CaBeAsH (P3m1) was studied in PBEsol, where its elastic constant C13 equals 27.33 GPa, its elastic constant C33 equals 99.40 GPa, its elastic constant C44 equals 54.73 GPa, its Poisson's ratio (Hill average) equals 0.178, its longitudinal speed of sound in a polycrystal equals 6.221 km/s and its transverse speed of sound in a polycrystal equals 3.895 km/s.
Within PBEsol, Au2Sn (I4/mmm) is found to have an elastic constant C13 of 98.78 GPa, an elastic constant C33 of 202.4 GPa, an elastic constant C44 of 27.27 GPa and a Poisson's ratio (Hill average) of 0.399.
RbAgH3 (I4/mmm) was studied in PBEsol, where its elastic constant C13 equals 15.27 GPa, its elastic constant C33 equals 30.40 GPa, its elastic constant C44 equals 18.44 GPa, its Poisson's ratio (Hill average) equals 0.256, its longitudinal speed of sound in a polycrystal equals 2.668 km/s and its transverse speed of sound in a polycrystal equals 1.527 km/s.
CsKPdH2 (I4mm) was studied in PBEsol, where its elastic constant C13 equals 10.06 GPa, its elastic constant C33 equals 10.77 GPa, its elastic constant C44 equals 3.06 GPa, its Poisson's ratio (Hill average) equals 0.316, its longitudinal speed of sound in a polycrystal equals 2.232 km/s and its transverse speed of sound in a polycrystal equals 1.158 km/s.